Within r2SCAN+rVV10, a surface N atom (bonded to 2 H and Si; accepting an H bond from N; level with the surface's top heavy atom; one of 9 alike) of β-Si3N4(0001) with 6.0 NH2 and 6.0 NH per nm² is found to have a bond length d(N-H) of 1.01 Å, a bond length d(N-Si) of 1.73 Å and a d(H···A) of the H-bond accepted from N of 2.24 Å.